DFT results

We ran r2SCAN+D3(BJ) on triclinic C11H15CuCl2N2O2 [P1, #1] and found that its energy of formation is -0.26 eV/atom.
We ran DFT-LDA on orthorhombic TlRbF2 [Amm2, #38] and found that its energy of formation is -2.26 eV/atom.